[r²SCAN on r²SCAN+rVV10 geometries] a-SiO2 (4.1 Si-CH3/nm²), C atom (in a molecule with no bond to the surface; bonded to H and 2 N; C-N 1.32 to 1.36 Å) of intact adsorbed 1,2,4-triazole, at a coverage of 0.69/nm² (remark: one small patch, and a learned potential made the glass): net Bader charge of the carbon atom in the ground state = 1.07 e, final-state Bader charge of C, including the core-hole charge = -0.21 e, ΔN_Bader of the adsorbate (core-hole state minus ground state, overestimates charge transfer) = 0.10